## Zr0.49Si0.35Hf0.16O2 glass
r2SCAN+rVV10 results
remark: a learned potential made the glass
density: 5.01 g/cc

## Te0.68Sb0.32 glass
r2SCAN+rVV10 results
remark: a learned potential made the glass
density: 5.894 g/cc
tensile modulus: 20.818 GPa
average coordination number: 2.624
average bond length: 2.902 angstrom
E_form: 0.018 eV per atom

## Al0.54Ba0.25Si0.16B0.05O1.46 glass
r2SCAN+rVV10 results
remark: a learned potential made the glass
density: 3.55 g/cc

## Hf0.54Ti0.33La0.13O1.94 glass
r2SCAN+rVV10 results
remark: a learned potential made the glass
density: 7.367 g/cc
tensile modulus: 127.268 GPa
mean number of nearest neighbours around a cation: 6.345
average bond length: 2.126 angstrom
E_form: -3.617 eV per atom

## amorphous Sb24Te39Se37
r2SCAN+rVV10 results
remark: a learned potential made the glass
density: 5.46 g/cc

## amorphous Ta42Hf30Sr15Zr13 oxide
r2SCAN+rVV10 results
remark: a learned potential made the glass
density: 7.48 g/cc

## Mo0.57N0.24Zn0.19 glass
r2SCAN results
remark: a learned potential made the glass
density: 8.70 g/cc

## Ta0.54Nb0.46O2.5 glass
r2SCAN+rVV10 results
remark: a learned potential made the glass
density: 5.703 g/cc
tensile modulus: 69.654 GPa
mean number of nearest neighbours around a cation: 5.571
average bond length: 1.957 angstrom
E_form: -2.928 eV per atom

## Ta0.4Hf0.28Al0.16Zr0.16O2.12 glass
r2SCAN+rVV10 results
remark: a learned potential made the glass
density: 7.35 g/cc

## glassy Co0.7Si0.18Nb0.12
r2SCAN results
remark: a learned potential made the glass
density: 8.139 g/cc
average coordination number: 12.49
average bond length: 2.567 angstrom
E_form: -0.103 eV per atom

## Si0.63La0.37O1.81 glass
a learned potential results
density: 3.883 g/cc
atomic number density ρ0: 67.118 atoms/nm³
mean cation co-ordination number: 5.149

## yttrium zirconium lanthanum silicon oxynitride glass (Zr/(Y+Zr+La+Si) = 0.27, La/(Y+Zr+La+Si) = 0.19, Si/(Y+Zr+La+Si) = 0.07, N/(N+O) = 0.23)
r2SCAN+rVV10 results
remark: a learned potential made the glass
density: 5.317 g/cc
tensile modulus: 106.375 GPa
mean number of nearest neighbours around a cation: 5.938
average bond length: 2.270 angstrom
E_form: -3.195 eV per atom